{"compound": "Ru19Sr5P12", "space_group": "P-62m", "method": "DFT (r2SCAN)", "bulk modulus K [GPa]": 189}